[GGA-PBEsol] Sr2Al3Sn [R-3m]: room-temperature resistivity = 26.2 μΩ cm